DFT results

monoclinic niobium iridium tetratelluride in P2/m, monoclinic, no spin by r2SCAN+rVV10 => atomic volume 27.2 Å³/atom
monoclinic Ni5O4(AsO4)2(010) slab in C2/m, monoclinic by BEEF-vdW, on RPBE's structures (remark: relaxed again to a volume 10% larger than its try's) => O adsorption energy (BEEF-vdW) 2.21 eV
tetragonal Zn2AuAlS4 in I-42m, tetragonal by PBEsol => density ρ 5.06 g/cm³, E_hull (compound itself excluded from the hull) 76 meV per atom
tetragonal tantalum monoarsenide(103) slab in I4_1md, tetragonal by r²SCAN (remark: on the As side of (103), next to Ta) => activation barrier Ea for CO2(ads) dissociation calculated with the r2SCAN functional 0.60 eV, r2SCAN dissociative adsorption energy of CO2 (adjacent fragments) -0.94 eV